First-principles data

[r2SCAN meta-GGA] orthorhombic In3GaP2As2 (space group Fmm2, no. 42), Sn atom occupying an As lattice site, 1 in 8: lattice constant a = 8.337 Å, lattice constant b = 8.324 Å, lattice constant c = 11.96 Å, mean distance from the doped site to its 4 nearest neighbours = 2.715 Å, change in volume per atom = 1.494 %
[r2SCAN meta-GGA] monoclinic CsTlIn2I4 (space group P2/m, no. 10), K atom occupying a Cs lattice site, 1 in 4: lattice constant a = 8.755 Å, lattice constant b = 5.060 Å, lattice constant c = 8.822 Å, mean distance from the doped site to its 6 nearest neighbours = 3.527 Å, change in volume per atom = -1.755 %